DFT results

At the r2SCAN level, Cu2Th3S7 in P63 shows a nearest neighbours (Cu–S) of 2.22 Å and a nearest neighbours (Th–S) of 2.72 Å.

According to r2SCAN, ScMg₂Al in Cmcm has a nearest neighbours (Sc–Al) of 2.96 Å and a nearest neighbours (Mg–Mg) of 2.98 Å.

According to r2SCAN+rVV10, C16H10N4 in P21/c has a nearest neighbours (C–H) of 1.08 Å and a nearest neighbours (C–N) of 1.31 Å.

At the r2SCAN level, Y2Zr3Sn4 in P21/c shows a nearest neighbours (Zr–Sn) of 2.87 Å and a nearest neighbours (Y–Sn) of 3.07 Å.

According to r2SCAN, NdMg₂Ag in Fm3̄m has a nearest neighbours (Mg–Ag) of 3.09 Å and a nearest neighbours (Nd–Mg) of 3.09 Å.

At the r2SCAN level, La₃Co₂Ga₄ in C2/m shows a nearest neighbours (Co–Ga) of 2.42 Å, a nearest neighbours (La–Co) of 2.99 Å and a nearest neighbours (La–Ga) of 3.18 Å.

At the r2SCAN level, LaMgCu₁₀ in Pmmm shows a nearest neighbours (Cu–Cu) of 2.43 Å, a nearest neighbours (Mg–Cu) of 2.69 Å and a nearest neighbours (La–Cu) of 2.96 Å.

According to r2SCAN, Pd₄Pt₃Ga in C2/m has a nearest neighbours (Pd–Ga) of 2.72 Å and a nearest neighbours (Pd–Pt) of 2.73 Å.

According to r2SCAN, Rh4PtGa in Cmmm has a nearest neighbours (Rh–Rh) of 2.63 Å, a nearest neighbours (Rh–Ga) of 2.70 Å and a nearest neighbours (Rh–Pt) of 2.71 Å.

At the r2SCAN level, ZrO2 in Pnma shows a nearest neighbours (Zr–O) of 2.08 Å.

At the r2SCAN level, Li₃CeZr₂S₆ in C2/m shows a nearest neighbours (Li–S) of 2.55 Å, a nearest neighbours (Zr–S) of 2.62 Å and a nearest neighbours (Ce–S) of 2.79 Å.

According to r2SCAN, PbPtCrO₆ in P3̄1c has a nearest neighbours (Cr–O) of 1.90 Å, a nearest neighbours (Pt–O) of 1.99 Å and a nearest neighbours (Pb–O) of 2.23 Å.

At the r2SCAN level, Mg₈PdZn₃ in P2 shows a nearest neighbours (Pd–Zn) of 2.68 Å, a nearest neighbours (Zn–Zn) of 2.68 Å, a nearest neighbours (Mg–Pd) of 2.73 Å and a nearest neighbours (Mg–Zn) of 2.77 Å.

According to r2SCAN, BaRh₄Sb₂O₁₂ in I4/m has a nearest neighbours (Sb–O) of 1.95 Å, a nearest neighbours (Rh–O) of 2.00 Å and a nearest neighbours (Ba–O) of 2.76 Å.

At the r2SCAN level, Ag2Au3 in P4/m shows a nearest neighbours (Au–Au) of 2.88 Å, a nearest neighbours (Ag–Ag) of 2.89 Å and a nearest neighbours (Ag–Au) of 2.89 Å.

At the r2SCAN level, MnNi₂ in Pnma shows a nearest neighbours (Mn–Ni) of 2.46 Å and a nearest neighbours (Ni–Ni) of 2.47 Å.

According to r2SCAN, Rb₂AgAlH₆ in I4/mmm has a nearest neighbours (Al–H) of 1.73 Å, a nearest neighbours (Ag–H) of 1.76 Å and a nearest neighbours (Rb–H) of 2.90 Å.

According to r2SCAN, La₂Co₂In₂C in C2/m has a nearest neighbours (Co–C) of 1.72 Å, a nearest neighbours (Co–In) of 2.57 Å and a nearest neighbours (La–C) of 2.80 Å.

According to r2SCAN, Mg₄Ag in I4/mmm has a nearest neighbours (Mg–Ag) of 2.85 Å and a nearest neighbours (Mg–Mg) of 3.09 Å.

According to r2SCAN, Ba₃ZrF₁₀ in Cmcm has a nearest neighbours (Zr–F) of 2.05 Å and a nearest neighbours (Ba–F) of 2.62 Å.

According to r2SCAN+rVV10, LiInSn₂Cl₆ in R3 has a nearest neighbours (Sn–Cl) of 2.56 Å, a nearest neighbours (Li–Cl) of 2.58 Å and a nearest neighbours (In–Cl) of 2.96 Å.

According to r2SCAN+rVV10, C₉H₉ClCuN₅ in P1̄ has a nearest neighbours (C–H) of 1.08 Å, a nearest neighbours (N–N) of 1.31 Å, a nearest neighbours (C–N) of 1.33 Å, a nearest neighbours (C–C) of 1.38 Å, a nearest neighbours (Cu–N) of 1.96 Å and a nearest neighbours (Cu–Cl) of 2.23 Å.

According to r2SCAN, Ce₂AcNpO₈ in Pmmm has a nearest neighbours (Np–O) of 2.17 Å, a nearest neighbours (Ce–O) of 2.32 Å and a nearest neighbours (Ac–O) of 2.51 Å.

According to r2SCAN+U, AgV₂(PO₄)(P₂O₇) in C2/c has a nearest neighbours (P–O) of 1.51 Å, a nearest neighbours (V–O) of 1.91 Å and a nearest neighbours (Ag–O) of 2.46 Å.